Computed values

We ran PBEsol on HfZrCu2Ga2 (space group P-6m2, No. 187) (P-6m2 order with 25% unlike pairs) (remark: doubtful: the cells may differ in a second way, such as a distortion that only some of them made, so their differences needn't come from the stated change) and found that its energy difference ΔE with respect to the P-6m2 arrangement having 50% dissimilar-atom pairs is -11.55 meV per atom.